Computed values

* WTi2Al3 [Amm2, orthorhombic], ε_[001] = -1.2%, uniaxial: r²SCAN density of states within about 0.2 eV of the Fermi level 0.630 states/eV per atom, energy relative to the unstrained cell 0.845 meV/atom, uniaxial stress, positive in tension -1.335 GPa